Computed values

| Compound | Space group | Method | Result |
|---|---|---|---|
| tetragonal Al4 Cu1 Pt1 | No. 123 | r²SCAN | EFG tensor eigenvalue Vzz for Pt -4.03 ×10²¹ V/m²; Pt quadrupolar asymmetry parameter ηQ 0.00 |
| orthorhombic Ca3 Pd3 Pt1 | No. 63 | r²SCAN | EFG tensor eigenvalue Vzz for Pt 18.1 ×10²¹ V/m²; Pt quadrupolar asymmetry parameter ηQ 0.83 |
| FeScIrO6 | P-31c | r²SCAN+U | EFG tensor eigenvalue Vzz for Ir 1.76 ×10²¹ V/m²; Ir quadrupolar asymmetry parameter ηQ 0.00; unsigned quadrupole coupling constant (QCC) of Ir 34.7 MHz; highest Ir NQR frequency 17.3 MHz |
| hexagonal Al3 Ir1 Sn2 Y3 | No. 189 | r²SCAN | EFG tensor eigenvalue Vzz for Ir 0.95 ×10²¹ V/m²; Ir quadrupolar asymmetry parameter ηQ 0.00; unsigned quadrupole coupling constant (QCC) of Ir 18.7 MHz; highest Ir NQR frequency 9.34 MHz |
| monoclinic Cu1 Pd3 Pt1 | No. 11 | r²SCAN | EFG tensor eigenvalue Vzz for Pt 2.68 ×10²¹ V/m²; Pt quadrupolar asymmetry parameter ηQ 0.70 |
| triclinic C15H10Br2ClHgN3O | No. 2 | r²SCAN+rVV10 | EFG tensor eigenvalue Vzz for Hg -45.8 ×10²¹ V/m²; Hg quadrupolar asymmetry parameter ηQ 0.71; unsigned quadrupole coupling constant (QCC) of Hg 429 MHz; highest Hg NQR frequency 232 MHz; O quadrupolar asymmetry parameter ηQ 0.15 |
| orthorhombic Al1 Au1 Mo1 Ti1 | No. 47 | r²SCAN | EFG tensor eigenvalue Vzz for Au 27.9 ×10²¹ V/m²; Au quadrupolar asymmetry parameter ηQ 0.85; unsigned quadrupole coupling constant (QCC) of Au 369 MHz; highest Au NQR frequency 205 MHz |
| triclinic Au1 Nb3 Ta3 | No. 2 | r²SCAN | EFG tensor eigenvalue Vzz for Au 8.73 ×10²¹ V/m²; Au quadrupolar asymmetry parameter ηQ 0.64; unsigned quadrupole coupling constant (QCC) of Au 115 MHz; highest Au NQR frequency 61.5 MHz |
| rhombohedral Ba2 Ga2 Sr1 Zn2 | No. 166 | r²SCAN+rVV10 | EFG tensor eigenvalue Vzz for Ga 5.64 ×10²¹ V/m²; Ga quadrupolar asymmetry parameter ηQ 0.00; unsigned quadrupole coupling constant (QCC) of Ga 23.3 MHz; highest Ga NQR frequency 11.7 MHz |
| cubic Au3 Ca1 Ga1 | No. 205 | r²SCAN | EFG tensor eigenvalue Vzz for Au -19.4 ×10²¹ V/m²; Au quadrupolar asymmetry parameter ηQ 0.47 |
| orthorhombic Au1 Cu4 Ga2 | No. 71 | r²SCAN | EFG tensor eigenvalue Vzz for Au -14.4 ×10²¹ V/m²; Au quadrupolar asymmetry parameter ηQ 0.76; unsigned quadrupole coupling constant (QCC) of Au 191 MHz; highest Au NQR frequency 104 MHz |
| Co5NiPt6 | Immm | r²SCAN | EFG tensor eigenvalue Vzz for Ni 0.90 ×10²¹ V/m²; Ni quadrupolar asymmetry parameter ηQ 0.77; unsigned quadrupole coupling constant (QCC) of Ni 3.53 MHz; highest Ni NQR frequency 1.93 MHz |